Calculated properties

Q: What does SCAN give for N₃TiZr₂ [Immm] (remark: doubtful: it includes the strain energy of another functional's geometry)?
A: The energy of formation is -1.9 eV/atom.

Q: What does PBE give for Ga₅N₂PSb₂ [Cm]?
A: The energy of formation is 0.0 eV/atom.

Task: estimate the r²SCAN+rVV10 result for Nb₄S₃Se₄Te [Cm] (remark: doubtful: it includes the strain energy of another functional's geometry).
Answer: energy of formation -1.0 eV/atom

Q: What does r2SCAN give for Hg₂Te₃Zn [Imm2]?
A: The energy of formation is -0.3 eV/atom.